Simulation summary

hybrid DFT (HSE06) run on alpha-quartz silica, magnesium-on-silicon substitution adjacent to a phosphorus-on-silicon substitution, most favourable atomic arrangement for each defect charge (remark: the supercell may bias an open shell's anisotropy; not checked against measurements) finished: slope of the formation energy with tensile biaxial strain in the (001) plane (charge 0) = -39 meV/%, slope of the formation energy with tensile strain under uniaxial stress along [100] (charge 0, minimum over orientations) = -46 meV/%, slope of the formation energy with tensile strain under uniaxial stress along [100] (charge 0, maximum over orientations) = 23 meV/%
DD-PBE0 on HSE06 geometries run on monoclinic zirconia, platinum-on-zirconium substitution, charge +2, spin 1, about C1 symmetry, nucleus: Zr with 7 O at 2.06 to 2.26 Å, 4.33 Å from the atom with the most spin (remark: a lower, rearranged state exists) finished: net spin on the atom (in its Voronoi cell) = 0.002 electrons
HSE06 + transition-state theory with a kT/h prefactor run on O vacancy near the HfO₂/SiO₂/Si₀.₇₅Ge₀.₂₅(001) interface (Si₀.₇₅Ge₀.₂₅ strained to Si), 2.6 Å into the amorphous SiO2 from interface 1, the upper (001) face of Si0.75Ge0.25 against SiO2, total charge 0, reaction: among the atoms of Si-Si + HF, a step that breaks F-H and forms Hf-O, O-Hf, Si-H and Si-F (remark: one path at one site in one model; a more direct path may be much lower; the reactants have a lower arrangement; not checked against measurements) finished: log10 of the zero-point-corrected forward rate per second (at 125 °C) = 5.0, log10 of the zero-point-corrected forward rate per second (at 400 °C) = 8.4
r2SCAN+rVV10 run on Mo(211) slab, initially bare, with Br surface coverage of 16.5 atoms per square nanometre, 0.97 nm^2 surface supercell (remark: a rebuilt layer, which a real surface needn't reach; r2SCAN+rVV10's magnetism here may be an artefact) finished: mean Bader charge (added Br bonded to 2 Mo) = -0.48 e, mean Br-Mo bond length (added Br bonded to 2 Mo) = 2.620 Å
PBE0-D3(BJ)//ωB97X-D3(BJ) run on gas-phase dissociative electron attachment e⁻ + SnH3(hmds) → SnH2(hmds)⁻ + H, hmds: bis(trimethylsilyl)amido (remark: not checked against measurements) finished: thermochemical threshold energy at 0 K = 0.78 eV
PBEsol on r2SCAN+rVV10 geometries run on wurtzite Al₀.₆₇Sc₀.₃₃N(0001) film sandwiched between two Pt(111) electrodes under short-circuit boundary conditions, 8 cation planes thick, ordered alloy with zigzag chains of the rarer cation, fcc Pt strained to fit the film, abrupt single-domain model, with Al in place of the metal of the electrode's first plane at its top interface, at the top electrode (remark: the same calculation in r2SCAN+rVV10 missed its lab check; an electrode reconstructed; includes any change in the interface's bonding) finished: change in the electron barrier on polarization switching (pointing away from the electrode minus toward it) = 0.71 eV
DFT (r2SCAN) run on ZrB₂ (zirconium diboride) in P6/mmm, no. 191, manganese-on-boron substitution finished: Bader charge of Mn = -0.26 e, magnetic moment of Mn = 2.90 μB, relaxation volume = 12.3 Å³, shortest Mn-B distance = 2.00 Å
DFT (r2SCAN) run on cubic Y2O3 in Ia-3, Al on Y's site next to N on O's site, charge 0, C1 symmetry, local vibrational mode: the highest of 2 (remark: its lab check passed, but had no case like this; may lie within the host's longitudinal optical band) finished: harmonic wavenumber = 645 cm-1, harmonic wavenumber (¹⁵N in place of ¹⁴N at the defect's N) = 645 cm-1
DFT (r2SCAN) run on amorphous indium zinc oxide with an atomic In:Zn ratio of 1:2, In atom (bonded to 6 O at 2.13 to 2.32 Å), sample 7, generated by quenching, no defect introduced (remark: such values missed their lab check, which had only other elements; a learned potential made the glass) finished: quadrupole coupling C_Q of ¹¹⁵In = -155 MHz, field-gradient asymmetry η = 0.37
r2SCAN molecular dynamics run on monolayer of WS2, one impact of a neutral 25 eV Ar atom, incident along the normal, on a line that passes 0.49 Å from S at the top and 1.42 Å from W 1.6 Å below the top, slab at 0 K, depths below the host's highest atom, negative above it (remark: one trajectory, not a mean) finished: gain in potential energy (at 613.9 fs) = 11.94 eV
RPBE ΔSCF on r2SCAN+rVV10 geometries run on clean TiN(100) surface, C atom (bonded to 3 F, and to Ti of the surface) of intact adsorbed CF3, adsorption density 0.86 nm⁻² (remark: its lab check passed, but had no case like this) finished: core-level C 1s binding energy (from the Fermi level, calibrated to one measured line) = 289.36 eV
DFT (r2SCAN) run on an As vacancy near the interface of pseudomorphic In0.5Al0.5As on In0.5Ga0.5As(001), 0.7 Å into the In0.5Ga0.5As from interface 1, at a site bonded to 1 Al + 1 Ga + 2 In (remark: one site in one model; one charge is only metastable; the defect moves or rebonds away from this site; not converged with the cell's size; the same calculation in HSE06 missed its lab check) finished: transition level above valence band of In0.5Ga0.5As (-1/-3) = 0.89 eV, transition level above valence band of In0.5Ga0.5As (-2/-3) = 0.86 eV